amorphous sp²-bonded BN, reaction B-N + H2S → B-SH + H-N of one molecule with one B-N bond, at one 1.41 Å bond picked for a low transition state, with the attacked B bonded to 3 N, and the leaving N to 3 B at angles of 112° and 123° to the bond | transition-state theory on r2SCAN+rVV10 (remark: not checked against measurements; the glass is a bond-switching model; other bonds change too; the highest of 2 saddles; rough, as the saddle's unstable mode wasn't resolved; the attacked bond doesn't fully break; no tunnelling or back reaction) | pre-exponential factor including the ZPE term at 900 °C (log10 of the value in s⁻¹) 10.5